CoRh₂CuAl₈ (No. 65) | DFT-PBE | length of lattice vector a 5.457 Å | unit-cell edge length b 8.501 Å | cell parameter along the c axis 8.476 Å | density 4.596 g/cm³ | average nearest-neighbor distance 2.500 Å | mean nearest-neighbour (NN) distance of rhodium for a coordination number of 10 2.571 Å
TaTiCN (No. 123), substitutional Hf impurity at the Ti site, substituted fraction x = 1/8 | DFT-PBE | length of lattice vector a 3.107 Å | cell parameter along the c axis 4.394 Å | mean dopant–neighbour distance over the 6 closest atoms 2.234 Å | per-atom volume change ΔV/V0 1.330 %
Sc₂InN₃ (No. 139) | DFT-PBEsol | length of lattice vector a 3.196 Å | cell parameter along the c axis 13.65 Å | density 5.876 g/cm³ | average nearest-neighbor distance 2.213 Å | minimum nearest-neighbour distance 2.190 Å
omega-phase zirconium, substitutional Ti dopant (11-fold site), 2.78% Ti-doped | DFT (LDA) | length of lattice vector a 4.915 Å | cell parameter along the c axis 3.071 Å | mean dopant–neighbour distance over the 11 closest atoms 3.055 Å | per-atom volume change ΔV/V0 -0.681 %
LaCu₂InO₄ (No. 12) | DFT-PBE | length of lattice vector a 11.69 Å | unit-cell edge length b 3.643 Å | cell parameter along the c axis 6.256 Å | density 5.636 g/cm³ | average nearest-neighbor distance 1.945 Å | β (conventional cell) 100.3 deg
VSiC2 (P3m1), B substituting for Si (site 2 of 2), 1 in 8 | DFT-r2SCAN | length of lattice vector a 3.096 Å | cell parameter along the c axis 10.27 Å | mean dopant–neighbour distance over the 4 closest atoms 1.770 Å | per-atom volume change ΔV/V0 -2.116 %
Ga₄TeSe₃ (No. 156), substitutional Br impurity at the Se site (site 1 of 3), 1-in-12 doping, with +2.4% equibiaxial strain parallel to (0001) | PBE+D3(BJ) | length of lattice vector a 3.949 Å | cell parameter along the c axis 15.75 Å | mean dopant–neighbour distance over the 3 closest atoms 2.766 Å | per-atom volume change ΔV/V0 0.700 %
TiGeO₄ (No. 65), substitutional N impurity at the O site (next to 2 Ge and 1 Ti), 6.25% N-doped | DFT-r2SCAN | length of lattice vector a 6.403 Å | unit-cell edge length b 6.471 Å | cell parameter along the c axis 2.906 Å | mean dopant–neighbour distance over the 3 closest atoms 1.974 Å | per-atom volume change ΔV/V0 1.106 %
TiTaSi4 (C2) | DFT-PBEsol | length of lattice vector a 3.529 Å | unit-cell edge length b 13.59 Å | cell parameter along the c axis 3.571 Å
Na₂Cd₃S₄ (No. 215) | DFT-PBEsol | length of lattice vector a 6.058 Å
TaSi₄C₅ (No. 156) | DFT-r2SCAN | length of lattice vector a 3.138 Å | cell parameter along the c axis 13.08 Å
rock-salt barium monosulfide | DFT-PBE | length of lattice vector a 6.443 Å | density 4.206 g/cm³ | average nearest-neighbor distance 3.222 Å | minimum nearest-neighbour distance 3.222 Å [measured: a = 6.37 Å (face-centered cubic), density = 4.25 g/cm³ (given as specific gravity)]
WGeSi (I4mm), Sb substituting for Ge, 20% Sb | DFT-PBEsol | length of lattice vector a 3.286 Å | cell parameter along the c axis 8.141 Å | mean dopant–neighbour distance over the 10 closest atoms 2.751 Å | per-atom volume change ΔV/V0 3.420 %
elemental iron, slab cut parallel to the (001) plane, thickness: approx. 13 Å | DFT-PBEsol | length of lattice vector a 2.794 Å | average nearest-neighbor distance 2.416 Å | thickness t measured between outermost atomic centres 11.24 Å
thorium(IV) silicate (No. 141) | DFT-r2SCAN | length of lattice vector a 7.151 Å | cell parameter along the c axis 6.328 Å | density 6.653 g/cm³ | average nearest-neighbor distance 1.760 Å | minimum nearest-neighbour distance 1.637 Å [measured: a = 7.143, c = 6.327 Å (thorite (zircon type), 298 K, X-ray diffraction), density = 6.7 g/cm³ (thorite)]
Ag₃Cu₂Cl₅ (No. 12) | DFT-PBEsol | length of lattice vector a 13.17 Å | unit-cell edge length b 4.107 Å | cell parameter along the c axis 8.887 Å | density 4.918 g/cm³ | average nearest-neighbor distance 2.392 Å | β (conventional cell) 118.1 deg
CoNi2Si6 (P-3m1), Cu substituting for Ni, 25% Cu | DFT-PBE | length of lattice vector a 3.847 Å | cell parameter along the c axis 9.404 Å | mean dopant–neighbour distance over the 8 closest atoms 2.411 Å | per-atom volume change ΔV/V0 2.120 %
SnGeSSe3 (Cm) | PBE+D3(BJ) | length of lattice vector a 13.37 Å | unit-cell edge length b 3.692 Å | cell parameter along the c axis 6.384 Å | density 5.520 g/cm³ | average nearest-neighbor distance 2.545 Å | β (conventional cell) 118.5 deg
ZrSSe (No. 1), substitutional In impurity at the Zr site (next to 3 S and 3 Se), substituted fraction x = 1/12 | rVV10 | length of lattice vector a 6.534 Å | unit-cell edge length b 7.087 Å | cell parameter along the c axis 7.092 Å | mean dopant–neighbour distance over the 6 closest atoms 2.752 Å | per-atom volume change ΔV/V0 -0.009 %
TaNbCo₄ (No. 216), substitutional Ni impurity at the Co site, substituted fraction x = 1/16 | DFT-PBEsol | length of lattice vector a 6.639 Å | mean dopant–neighbour distance over the 6 closest atoms 2.354 Å | per-atom volume change ΔV/V0 0.081 %
elemental silicon, substitutional C dopant, substituted fraction x = 1/32 | DFT-PBEsol | length of lattice vector a 5.364 Å | mean dopant–neighbour distance over the 4 closest atoms 1.982 Å | per-atom volume change ΔV/V0 -3.924 %
half-Heusler MnCoTe, substitutional Ni impurity at the Co site, substituted fraction x = 1/8 | DFT-PBEsol | length of lattice vector a 5.786 Å | mean dopant–neighbour distance over the 8 closest atoms 2.529 Å | per-atom volume change ΔV/V0 0.881 %
trichromium silicide (No. 225) | DFT-PBEsol | length of lattice vector a 5.639 Å
LuScFe₄O₈ (No. 12) | DFT-PBEsol (remark: not the ground state) | length of lattice vector a 16.62 Å | unit-cell edge length b 3.380 Å | cell parameter along the c axis 5.844 Å